Compound, Case, Theory, Remark, -1/-2 CTL referenced to the 4H-SiC VBM [eV], EC − E(-1/-2) for 4H-SiC [eV], Thermodynamic transition level ε(-1/-2) relative to the valence band maximum of amorphous SiO2 [eV], "Thermodynamic transition level (-1/-2), energy below the conduction band minimum of amorphous SiO2 [eV]", -2/-3 CTL referenced to the 4H-SiC VBM [eV], EC − E(-2/-3) for 4H-SiC [eV]
a Si vacancy near the interface of SiO2 on 4H-SiC(1-100), "2.8 Å into the 4H-SiC from interface 1, at a site bonded to 4 C", HSE06, one site in one model; this method missed its lab check, 2.28, 0.86, 4.43, 3.04, 2.89, 0.24